DFT results

| Formula | Symmetry | Functional | Remark | Result |
|---|---|---|---|---|
| C3H2CuN7 | P21/c | r2SCAN + SOC | - | energy separation of the spin-split valence bands 0.00 meV; valence-band spin-splitting constant 0.00 eV Å; magnitude of the conduction-band spin splitting 0.00 meV; spin-splitting parameter α of the conduction band 0.00 eV Å |
| La5Pt6 | Cmmm, No. 65 | r²SCAN | - | ε2^inter(0.5 eV) 53; ε2^inter(0.75 eV) 24; ε2^inter(1 eV) 15; ε2^inter(1.25 eV) 13; ε2^inter(1.5 eV) 11; ε2^inter(2 eV) 16 |
| Ti3Nb2Ir | Cmmm | r²SCAN | - | unscreened plasma frequency 3.98 eV; rms Fermi velocity ⟨v_F²⟩^(1/2) 3.10 ×10⁵ m/s; resistivity–mean free path product (ρλ) 10.6 ×10⁻¹⁶ Ω m²; lowest Drude plasma frequency 3.72 eV; maximum Drude plasma frequency 4.12 eV; figure of merit ρλ along the optimal transport axis 9.81 ×10⁻¹⁶ Ω m² |
| Mg14AlSb | P-6m2 | r²SCAN | - | formation energy from the elements -0.02 eV/atom |
| AgUVO6 | P21/c | r²SCAN | - | energy offset between the first and second valence bands 0.00 eV |
| V4Fe3Ru | P4/mmm, No. 123 | r²SCAN | - | normalized volume derivative of the magnetic moment, (V/M)(dM/dV) 3.89; modulus of hydrostatic compression 155 GPa |
| La2Pd2Pt6Sb | Amm2, No. 38 | r²SCAN | metallic, and in good metals electrons carry most of the heat | bulk modulus divided by modulus of rigidity 3.80; vl 3.79 km/s; transverse speed of sound 1.67 km/s; average sound velocity 1.89 km/s; Debye temperature TD 207 K; theoretical minimum κL 0.54 W/(m K) |
| Hf4TlInC2 | P-6m2, No. 187 | r²SCAN | - | DOS at the Fermi level 0.23 per eV per atom |
| Y2NiAlO6 | P21/c | r2SCAN+U shifted to the HSE06 gap | - | calculated absorption onset energy minus bandgap 0.13 eV; photon energy hν at the 10 per micron onset of direct absorption 3.05 eV; 589 nm absorption coefficient due to k-conserving transitions 0.00 per μm; photovoltaic efficiency limit of a 0.5 μm film from direct optical transitions 11.7 % |
| CeEu2TaO6 | P21/c, No. 14 | r2SCAN+U | - | net magnetization 1.19 T |
| Sc2MoCr | P4mm, No. 99 | r²SCAN | - | stiffness coefficient c11 176 GPa; stiffness coefficient c12 12.7 GPa; stiffness coefficient c13 48.5 GPa; stiffness coefficient c33 116 GPa; stiffness coefficient c44 44.2 GPa; stiffness coefficient c66 24.0 GPa |
| TlTi2Cl6 | C2/m, No. 12 | r2SCAN+U+rVV10 | - | n-type DOS effective mass 3.7 mₑ; conduction band effective density of states Nc at 300 K 1.8e+20 cm^-3; ΔE to next CB (same spin) 0.70 eV; energy separation to the opposite-spin conduction band minimum 1.39 eV; hole mass 5.5 mₑ; effective hole mass for density of states calculations 6.8 mₑ |
| Ag3GeI2F6 | C2/m | r²SCAN | - | free-carrier plasma energy without interband screening 1.56 eV; minimum unscreened plasma energy over polarizations 1.01 eV; lowest plasmon energy 1.34 eV; optical transparency window width ΔE above the plasmon 0.00 eV; absorptance averaged over the solar spectrum in the opaque limit 84 %; T_vis of a 10 nm film 93 % |
| CsTaMoO6 | Imma, No. 74 | r²SCAN | - | average Bader charge of Cs 0.92 e; average Bader charge of Ta 3.06 e; average Bader charge of Mo 2.93 e; average Bader charge of O -1.15 e |
| NiRhPdPt | I-4m2, No. 119 | r²SCAN | - | unscreened plasma frequency 5.08 eV; rms Fermi velocity ⟨v_F²⟩^(1/2) 3.85 ×10⁵ m/s; resistivity–mean free path product (ρλ) 8.57 ×10⁻¹⁶ Ω m²; lowest Drude plasma frequency 4.16 eV; maximum Drude plasma frequency 5.49 eV; figure of merit ρλ along the optimal transport axis 7.54 ×10⁻¹⁶ Ω m² |
| Li3Pt2P | I41/amd, No. 141 | r²SCAN | - | unscreened plasma frequency 3.86 eV; rms Fermi velocity ⟨v_F²⟩^(1/2) 5.67 ×10⁵ m/s; resistivity–mean free path product (ρλ) 19.9 ×10⁻¹⁶ Ω m²; lowest Drude plasma frequency 3.09 eV; maximum Drude plasma frequency 4.19 eV; figure of merit ρλ along the optimal transport axis 16.9 ×10⁻¹⁶ Ω m² |
| Rb2SiP4O13 | P-1, No. 2 | r²SCAN | - | formation energy from the elements -2.48 eV/atom |
| C24H22Cl2CoN6O2 | P-1, No. 2 | r2SCAN+rVV10 | - | calculated minimum direct band gap 1.66 eV |
| NH5FeP3O10 | C2/c | r2SCAN+U | - | net spin moment 0.00 Bohr magnetons per atom |
| FeCo3Al2 | P4/mmm | r²SCAN | - | stiffness coefficient c11 318 GPa; stiffness coefficient c12 120 GPa; stiffness coefficient c13 135 GPa; stiffness coefficient c33 289 GPa; stiffness coefficient c44 155 GPa; stiffness coefficient c66 158 GPa |
| K2NiBr6 | Fm-3m, No. 225 | r2SCAN+U+rVV10 | - | R(450 nm) 18 %; R(550 nm) 13 %; R(633 nm) 6 %; R(650 nm) 5 % |
| Mo3IrB3 | Cmcm, No. 63 | r²SCAN | metallic, and in good metals electrons carry most of the heat | bulk modulus divided by modulus of rigidity 1.85; vl 7.10 km/s; transverse speed of sound 3.98 km/s; average sound velocity 4.43 km/s; Debye temperature TD 593 K; theoretical minimum κL 1.7 W/(m K) |
| TaCl4 | C2/m | r2SCAN+rVV10 | - | stiffness coefficient c11 30.1 GPa; stiffness coefficient c12 8.1 GPa; stiffness coefficient c13 4.8 GPa; stiffness coefficient c22 103 GPa; stiffness coefficient c23 8.6 GPa; stiffness coefficient c33 31.5 GPa |
| Sc2Mg2PtAuZn2 | P-4m2, No. 115 | r²SCAN | - | DOS at the Fermi level (SOC included) 0.49 per eV per atom |